Simulation summary

We ran r2SCAN+rVV10 on a slab model of the monoclinic HfO₂ (111) surface (P21/c, free-standing, 5 cation layers) (at +3% biaxial strain, bare) (remark: not checked against measurements) and found that its xx component of the bulk stress tensor at equal strain (x along the 7.48 Å in-plane cell vector, positive for tension) is 11.16 GPa, its transverse in-plane stress in an equally strained bulk crystal (⊥ to the cell's 7.48 Å side, tension taken as positive) is 7.90 GPa, its bulk shear stress magnitude τ at the same strain (in-plane, along the 7.48 Å cell edge) is 1.04 GPa, its surface stress along the 7.48 Å cell edge (tensile positive) is 3.58 N/m, its surface stress f_⊥ (perpendicular to the 7.48 Å cell edge, positive for tension) is 1.92 N/m and its magnitude of the shear component of the surface stress along the 7.48 Å axis is 0.55 N/m.